Computed values

W<sub>3</sub>Se<sub>2</sub>S<sub>4</sub> (space group P-62m) by r2SCAN+rVV10 → theoretical Kane energy at the minimum direct band gap 0.01 eV
Au<sub>2</sub>Ra (space group I4<sub>1</sub>/amd) by r2SCAN meta-GGA → volume 30.6 Å³/atom
NH<sub>4</sub>I (space group P4/nmm) by r2SCAN meta-GGA → ε<sub>elec</sub> from r2SCAN 3.24
alpha-rubidium azide by r2SCAN+rVV10 → pressure coefficient of the mean refractive index 19.40 10⁻³ per GPa, maximum stress-optic constant C 28.7 per TPa, maximum M<sub>2</sub> (longitudinal acoustic mode) 15.65 10⁻¹⁵ s³/kg, Brillouin figure (n⁷p²/ρv)_max 376.6 10⁻⁹ m² s/kg
HgNa<sub>2</sub>O<sub>2</sub> (space group I4/mmm) by r2SCAN meta-GGA → formation energy from the elements -1.21 eV/atom
ordered Hf<sub>0.5</sub>Zr<sub>0.5</sub>O<sub>2</sub> (space group P-4m2) by r2SCAN meta-GGA → largest e<sub>33</sub> over all crystal orientations 1.67 C/m², hydrostatic piezoelectric coefficient d<sub>h</sub> 0.0 pC/N
BiCaRb<sub>2</sub>I (space group P4/nmm) by DD-RSH-CAM with spin-orbit coupling → theoretical energy band gap 2.10 eV
Ba5O4(O2) (space group I4mm) by r2SCAN meta-GGA → hydrostatic piezoelectric coefficient d<sub>h</sub> 15.7 pC/N, minimum principal strain per unit electric field along the polar axis -10.6 pC/N, maximum shear piezoelectric coefficient 36.9 pC/N, largest squared coupling factor of the thickness-shear mode 14.0 %
PdBaSb<sub>2</sub> (space group Cmcm) by isotropic Eliashberg theory in PBEsol → isotropic Eliashberg T<sub>c</sub> 0.0 K
ZnBr2 (space group P3121), temperature: 300 by r2SCAN meta-GGA → 4ph scattering rate Γ<sub>4ph</sub> normalised by the total rate for heat-carrying modes at 300 K (BTE with r2SCAN force constants) 46 %, thermal-conductivity-weighted median phonon mean free path at 300 K from r2SCAN BTE calculations 2.3 nm
BaLa2O4 (space group Pnma) by r2SCAN meta-GGA → ε<sub>elec</sub> from r2SCAN 4.22
Hg<sub>2</sub>Li<sub>2</sub>Te<sub>3</sub> (space group Imm2) by r2SCAN+rVV10 → formation energy from the elements -0.45 eV/atom